DFT results

[MACE-MPA-0+D3(BJ) (machine-learned potential)] In2Ga5Sb7 (R3m): cell volume per atom = 30.4 Å3/atom
[MACE-MPA-0 (machine-learned potential)] LaTaPO (P4/nmm): cell volume per atom = 18.6 Å3/atom
[DFT-PBEsol] CsNa2RhCl6 (R-3), pressurized to 4 GPa: minimum optical phonon frequency ω_min at the Γ point (imaginary modes negative) = 54.81 cm⁻¹, ⟨ε∞⟩ = 3.356, static refractive index n(0) averaged over directions = 1.832, Δn (ne − no) = -0.070
[MACE-MPA-0 (machine-learned potential)] InGa2AlSb4 (C2/m): cell volume per atom = 25.3 Å3/atom
[DFT-r2SCAN] BeCdSi2P4 (I-4): Debye temperature (elastic) = 511.0 K
[r2SCAN+rVV10] BiGa3Te6 (R3m): density ρ = 6.850 g/cm^3, mean distance to the closest neighbouring atom = 2.844 Å, cell length a = 4.106 Å, c-axis length = 58.96 Å, ⟨dNN⟩ (Ga site, 6-fold coordination) = 2.868 Å
[DFT-r2SCAN] MgCdZn2S4 (Amm2): formation energy from the elements = -1.07 eV per atom
[DFT (LDA)] HfPdCu4 (F-43m): cell volume per atom = 12.7 Å3/atom